Calculated properties

compound; case; functional; remark; normalized out-of-plane polarization P/P_bulk in the middle of the film [%]
zero-bias junction of FE ZrO2(001) (Pca2_1) with Mo-terminated MoN(0001) on both sides; film: 8 cation layers, single domain, electrodes: NiAs-type MoN strained to film, interfaces: abrupt, polarization reference: cubic fluorite; r2SCAN+rVV10; "not checked against measurements; the electrode is strained by up to 7.6%"; 117
a shorted capacitor of wurtzite AlN (0001) between Ir(111) electrodes; 8 cation planes thick, fcc Ir strained to fit the film, abrupt single-domain model; r2SCAN+rVV10; not checked against measurements; 100
polar o-phase (Pca21) HfO2 (111) layer between two grounded Si-terminated CoSi2 (111) contacts; 6-cation-layer film, CaF2-type CoSi2 electrodes strained to the film's lattice, monodomain, sharp interfaces, polarization referenced to the cubic fluorite phase; r2SCAN+rVV10; "not checked against measurements; the electrode is strained by up to 5.3%"; 110
a shorted capacitor of polar (Pca21) Hf0.5Zr0.5O2 (001) between Mo(110) electrodes; 8 cation planes thick, ordered alloy, bcc Mo strained to fit the film, abrupt single-domain model, polarization counted from cubic fluorite, with Y in place of all the outermost cations and 1/2 O removed for each outermost cation at its top interface, polarized toward the top interface; r2SCAN+rVV10; not checked against measurements; 89
wurtzite AlN (0001) film sandwiched between short-circuited NiO2-terminated LaNiO3(001) electrodes; 8 cation planes thick, cubic perovskite LaNiO3 strained to fit the film, single domain; r2SCAN+rVV10; "not checked against measurements; an electrode reconstructed; an interface reacted"; 100
metal-ferroelectric-metal stack of (001)-oriented P4mm PbZr0.5Ti0.5O3 and Ag(001) electrodes at zero bias; 17 cation planes thick, ending in PbO, ordered alloy, fcc Ag strained to fit the film, single domain; r2SCAN+rVV10; "not checked against measurements; an interface reacted"; 98
IrAl(001)/KNbO3(001)/IrAl(001) capacitor (P4mm film, Ir-terminated electrodes) under short-circuit boundary conditions; NbO2-terminated film of 17 cation planes, IrAl electrodes (CsCl structure) coherently strained to the film, sharp interfaces, monodomain; r2SCAN+rVV10; "not checked against measurements; the electrode is strained by up to 6.1%; carriers spilled into the film in r2SCAN+rVV10, so barriers and fields reflect a pinned band edge, not the interface"; 76
MFM capacitor at V = 0 (film: Pca21 Hf0.5Zr0.5O2 (111), both electrodes: Ru (0001)); 6 cation planes thick, ordered alloy, hcp Ru strained to fit the film, abrupt single-domain model, polarization counted from cubic fluorite, with 1/4 O removed for each outermost cation at its top interface, polarized toward the top interface; r2SCAN+rVV10; not checked against measurements; 104
a shorted capacitor of polar (Pca21) Hf0.5Zr0.5O2 (001) between Au(111) electrodes; 8 cation planes thick, ordered alloy, fcc Au strained to fit the film, abrupt single-domain model, polarization counted from cubic fluorite; r2SCAN+rVV10; "not checked against measurements; an electrode reconstructed"; 102
a shorted capacitor of polar (Pca21) HfO2 (001) between Re(0001) electrodes; 8 cation planes thick, hcp Re strained to fit the film, abrupt single-domain model, polarization counted from cubic fluorite; r2SCAN+rVV10; "not checked against measurements; the electrode is strained by up to 5.3%"; 119
a shorted capacitor of tetragonal (P4mm) KNbO3 (001) between SrO-ended SrIrO3(001) electrodes; 17 cation planes thick, ending in NbO2, cubic perovskite SrIrO3 strained to fit the film, abrupt single-domain model; r2SCAN+rVV10; "not checked against measurements; carriers spilled into the film in r2SCAN+rVV10, so barriers and fields reflect a pinned band edge, not the interface"; 73
metal-ferroelectric-metal stack of (001)-oriented P4mm BaTiO3 and Pd(001) electrodes at zero bias; 17 cation planes thick, ending in BaO, fcc Pd strained to fit the film, abrupt single-domain model; r2SCAN+rVV10; not checked against measurements; 92
MFM capacitor at 0 V (ferroelectric: Pca21 Hf0.5Zr0.5O2 (111), both electrodes: Al (111)); thickness = 6 cation planes, ordered alloy configuration, misfit strain applied to the fcc Al electrodes, abrupt interfaces and a single domain assumed, polarization w.r.t. nonpolar cubic fluorite; r2SCAN+rVV10; not checked against measurements; 101
RuAl(001)/PbTiO3(001)/RuAl(001) capacitor (P4mm film, Ru-terminated electrodes) under short-circuit boundary conditions; PbO-terminated film of 17 cation planes, RuAl electrodes (CsCl structure) coherently strained to the film, sharp interfaces, monodomain; r2SCAN+rVV10; "not checked against measurements; the electrode is strained by up to 8.0%"; 104
SrRuO3/t-BaTiO3 (P4mm)/SrRuO3 (001) junction with SrO-terminated electrodes at zero bias (short circuit); TiO2-terminated film of 17 cation planes under -3% biaxial strain, cubic perovskite SrRuO3 electrodes coherently strained to the film, sharp interfaces, monodomain; r2SCAN+rVV10; "not checked against measurements; carriers spilled into the film in r2SCAN+rVV10, so barriers and fields reflect a pinned band edge, not the interface"; 81
MFM capacitor at V = 0 (film: Pca21 HfO2 (001), both electrodes: Ag (111)); 8-cation-layer monodomain film, abrupt interfaces, face-centered cubic silver strained to match, cubic fluorite as the polarization reference; r2SCAN+rVV10; not checked against measurements; 99
(0001)-oriented wurtzite AlN between shorted (111)-oriented rhodium electrodes; 8-cation-layer film, fcc Rh electrodes strained to the film's lattice, monodomain, sharp interfaces; r2SCAN+rVV10; not checked against measurements; 100
a shorted capacitor of wurtzite Al0.67Sc0.33N (0001) between Ru-ended RuAl(001) electrodes; 8 cation planes thick, ordered alloy with zigzag chains of the rarer cation, CsCl-type RuAl strained to fit the film, abrupt single-domain model; r2SCAN+rVV10; "not checked against measurements; the electrode is strained by up to 5.5%"; 96
MFM capacitor at V = 0 (film: Pca21 Hf0.5Zr0.5O2 (001), both electrodes: W (110)); 8 cation planes thick, ordered alloy, bcc W strained to fit the film, abrupt single-domain model, polarization counted from cubic fluorite, with Ta in place of all the outermost cations and 1/2 O added for each outermost cation at its top interface, polarized toward the top interface; r2SCAN+rVV10; not checked against measurements; 96
TiC(001)/P4mm-KNbO3(001)/TiC(001) capacitor under short-circuit boundary conditions; 16 cation planes thick, ending in NbO2 below and KO above, rock-salt TiC strained to fit the film, abrupt single-domain model, polarized away from the top interface; r2SCAN+rVV10; "not checked against measurements; the electrode is strained by up to 8.1%; carriers spilled into the film in r2SCAN+rVV10, so barriers and fields reflect a pinned band edge, not the interface"; 44
shorted thin-film capacitor of wurtzite-structured AlN(0001) with Ni-terminated NiAl(001) as top and bottom electrodes; thickness = 8 cation planes, misfit strain applied to the CsCl-type NiAl electrodes, abrupt interfaces and a single domain assumed; r2SCAN+rVV10; "not checked against measurements; the electrode is strained by up to 6.0%"; 99
a shorted capacitor of polar (Pca21) Hf0.5Zr0.5O2 (001) between N-ended MoN(0001) electrodes; 8 cation planes thick, ordered alloy, NiAs-type MoN strained to fit the film, abrupt single-domain model, polarization counted from cubic fluorite; r2SCAN+rVV10; "not checked against measurements; the electrode is strained by up to 8.1%; an electrode reconstructed"; 108
a shorted capacitor of wurtzite Al0.67Sc0.33N (0001) between Al(111) electrodes; 8 cation planes thick, ordered alloy with zigzag chains of the rarer cation, fcc Al strained to fit the film, abrupt single-domain model, with 2/3 N added for each outermost cation at its top interface, polarized away from the top interface; r2SCAN+rVV10; "not checked against measurements; an electrode reconstructed"; 100
shorted metal-insulator-metal capacitor with MoSi2(110) electrodes and a wurtzite AlN(0001) dielectric; 8 cation planes thick, tetragonal MoSi2 strained to fit the film, abrupt single-domain model; r2SCAN+rVV10; "not checked against measurements; an electrode reconstructed"; 100
(0001)-oriented wurtzite Al0.67Sc0.33N between shorted (111)-oriented tantalum electrodes; 8 cation planes thick, ordered alloy with zigzag chains of the rarer cation, bcc Ta strained to fit the film, single domain; r2SCAN+rVV10; "not checked against measurements; the electrode is strained by up to 5.3%; an electrode reconstructed; an interface reacted"; 97
MFM capacitor at V = 0 (film: Pca21 HfO2 (001), both electrodes: W (110)); abrupt single-domain model, 8 cation planes across the film, bcc W lattice-matched to the film by strain, cubic fluorite as the polarization reference; r2SCAN+rVV10; not checked against measurements; 107
MFM capacitor at V = 0 (film: Pca21 ZrO2 (111), both electrodes: Ru (0001)); hcp ruthenium constrained to the film's in-plane cell, film 4 cationic layers thick, one domain, sharp interfaces, polarization defined against the cubic fluorite parent; r2SCAN+rVV10; "not checked against measurements; rough, as the film has no bulk-like middle"; 119
(0001)-oriented wurtzite AlN between shorted (001)-oriented aluminum electrodes; 8-cation-layer film, fcc Al electrodes strained to the film's lattice, monodomain, sharp interfaces; r2SCAN+rVV10; "not checked against measurements; an electrode reconstructed"; 100
shorted thin-film capacitor of wurtzite-structured GaN(0001) with N-terminated TaN(111) as top and bottom electrodes; 8-cation-layer monodomain film, abrupt interfaces, NaCl-type TaN strained to match; r2SCAN+rVV10; "not checked against measurements; an electrode reconstructed"; 99
a shorted capacitor of tetragonal (P4mm) PbTiO3 (001) between Ag(001) electrodes; 17 cation planes thick, ending in PbO, fcc Ag strained to fit the film, abrupt single-domain model; r2SCAN+rVV10; "not checked against measurements; the electrode is strained by up to 5.0%; a band edge is near the Fermi level in r2SCAN+rVV10, so carriers may spill into the film"; 69
a shorted capacitor of polar (Pca21) Hf0.5Zr0.5O2 (001) between Ti-ended TiN(111) electrodes; 8 cation planes thick, ordered alloy, rock-salt TiN strained to fit the film, abrupt single-domain model, polarization counted from cubic fluorite, with 1 O added for each outermost cation at its top interface, polarized away from the top interface; r2SCAN+rVV10; "not checked against measurements; the film became distorted at an interface"; 80
MFM capacitor at V = 0 (film: Pca21 Hf0.5Zr0.5O2 (001), both electrodes: Ta (110)); sharp-interface monodomain model, 8 cation planes, ordered alloy supercell, Ta (bcc, Im-3m) strained to the film's in-plane cell, cubic fluorite reference for P; r2SCAN+rVV10; not checked against measurements; 108